Compound  Functional  Valence-band edge of the film above that of the substrate [eV]  Conduction-band edge of the film above that of the substrate [eV]
orthorhombic molybdenum trioxide (100)/orthorhombic scandium(III) selenide (001) heterostructure  r²SCAN+rVV10 with HSE06 band edges  -2.87  -0.911
cubic gallium nitride (110)/orthorhombic germanium difluoride (011) heterostructure  r²SCAN+rVV10 with HSE06 band edges  -0.632  -2.77
P-3m1 BaMg2P2(0001) on C2/c MgGeO3(110)  r²SCAN+rVV10 with HSE06 band edges  3.53  0.704
cubic boron arsenide (110)/rhombohedral boron (01-12) heterostructure  r²SCAN+rVV10 with HSE06 band edges  -0.0435  -0.342
tetragonal Cu2HgGeS4 (001)/cubic cobalt(II,III) oxide (100) heterostructure  r²SCAN+rVV10 with HSE06 band edges  1.31  -0.806
tetragonal Sr2ZnN2 (001)/tetragonal AlInAs2 (001) [zincblende (100)] heterostructure  r²SCAN+rVV10 with HSE06 band edges  0.822  1.04
tetragonal BaZrN2 (001)/cubic germanium (110) heterostructure, coincidence cell 2  r²SCAN+rVV10 with HSE06 band edges  -0.509  0.803
Cmcm CaSO4(010) on P4/nmm BaHCl(001)  r²SCAN+rVV10 with HSE06 band edges  -2.45  1.33
rhombohedral IGZO (11-20)/rhombohedral Bi2Te2Se (0001) heterostructure  r²SCAN+rVV10 with HSE06 band edges  -1.22  1.47
P-42m AgIn5Se8(001) on Fd-3m Si(100)  r²SCAN+rVV10 with HSE06 band edges  -0.279  -0.213
orthorhombic ScAlN2 (010) [wurtzite (10-10)]/orthorhombic SrN6 (011) heterostructure  r²SCAN+rVV10 with HSE06 band edges  1.49  0.785
cubic rubidium chloride (110)/monoclinic lutetium pyrosilicate (010) heterostructure  r²SCAN+rVV10 with HSE06 band edges  -0.662  -1.09
cubic barium selenide (100)/cubic strontium telluride (100) heterostructure, coincidence cell 2  r²SCAN+rVV10 with HSE06 band edges  -0.503  -0.0336
orthorhombic barium titanate (010)/monoclinic strontium metaniobate (010) heterostructure  r²SCAN+rVV10 with HSE06 band edges  0.512  -0.483
rhombohedral germanium telluride (11-20)/cubic calcium fluoride (111) heterostructure  r²SCAN+rVV10 with HSE06 band edges  5.53  -3.26
rhombohedral thallium bismuth sulfide (0001)/cubic indium phosphide (111)A heterostructure, coincidence cell 2  r²SCAN+rVV10 with HSE06 band edges  -0.0428  -1.03
Pnma CaSnO3(001) on Pnma Sb2S3(100)  r²SCAN+rVV10 with HSE06 band edges  -2.38  0.0442
tetragonal zinc germanium phosphide (101)/cubic germanium (110) heterostructure  r²SCAN+rVV10 with HSE06 band edges  -0.933  0.263
cubic strontium selenide (100)/hexagonal yttrium indium oxide (10-10) heterostructure  r²SCAN+rVV10 with HSE06 band edges  1.68  1.05
orthorhombic bismuth tantalate (010)/monoclinic HZO (10-2) [ferroelectric hafnia (210)] heterostructure  r²SCAN+rVV10 with HSE06 band edges  0.386  -1.12
orthorhombic silicon diselenide (010)/cubic aluminum arsenide (110) heterostructure  r²SCAN+rVV10 with HSE06 band edges  -0.557  0.120
tetragonal lanthanum oxyfluoride (001)/cubic strontium titanate (100) heterostructure  r²SCAN+rVV10 with HSE06 band edges  0.635  3.69
F-43m TiNiSn(110) on F-43m AlSb(100), fit 2  r²SCAN+rVV10 with HSE06 band edges  0.0523  -0.907
silicon carbide (110) (F-43m)/cubic gallium antimonide (110) heterostructure  r²SCAN+rVV10 with HSE06 band edges  -1.35  0.261